compound; space group; method; result
SrTa2O6; Pnma; r²SCAN; "shear modulus 81.9 GPa; Young's modulus 205 GPa; Poisson ratio 0.25; density 7.64 g/cm³; hydrostatic bulk modulus 137 GPa; universal anisotropy index 0.44"
KNa2Tl3I6; C2/m; r2SCAN+rVV10; "quadrupole coupling size (Na) 0.421 MHz; highest NQR line (Na) 0.219 MHz"
PaOTe; P4/nmm, #129; HSE; calculated band gap 0.44 eV
C6N4S2Cl2; P21/c, #14; r2SCAN+rVV10 shifted to the HSE06 gap; "refractive index at 589 nm (at 43° from a) 1.96; refractive index at 589 nm (along b) 1.91; refractive index at 589 nm (at 29° from c) 2.33"